DFT results

formula  space group  method  μ_0M_s [T]  spin polarization of the density of states at the Fermi level [%]
Cu3Ni3Se8  R-3m, #166  r²SCAN  0.076  39